orthorhombic RuSrO3 (Cmmm, orthorhombic)
functional: DFT-r2SCAN
formation enthalpy: -1.96 eV per atom

BaAuAl2 (R-3m)
functional: DFT-r2SCAN
formation enthalpy: -0.52 eV per atom

monoclinic PuPa2Cs2Te6 (C2/m, monoclinic)
functional: r2SCAN+rVV10
formation enthalpy: -1.25 eV per atom

monoclinic C7H6BNO2 (P2_1/c, monoclinic)
functional: r2SCAN+rVV10
formation enthalpy: -0.37 eV per atom

monoclinic Sn2PaTl2S6 (C2/m, monoclinic)
functional: r2SCAN+rVV10
formation enthalpy: -0.87 eV per atom

tetragonal NbEuO4 (I4_1/a, tetragonal)
functional: DFT-r2SCAN
formation enthalpy: -3.15 eV per atom

tetragonal ScRb4SbCl12 (P4/mmm, tetragonal)
functional: r2SCAN+rVV10
formation enthalpy: -1.98 eV per atom

Sc8As4Se3 (C2/m)
functional: DFT-r2SCAN
formation enthalpy: -1.58 eV per atom

cubic RhRuFeTi (F-43m, cubic)
functional: DFT-r2SCAN
formation enthalpy: -0.51 eV per atom

hexagonal Ga3Ni2Y (P6/mmm, hexagonal)
functional: DFT-r2SCAN
formation enthalpy: -0.60 eV per atom

orthorhombic GaCoEr (Pnma, orthorhombic)
functional: DFT-r2SCAN
formation enthalpy: -0.49 eV per atom

monoclinic CoHf3Ge3 (C2/m, monoclinic)
functional: DFT-r2SCAN
formation enthalpy: -0.66 eV per atom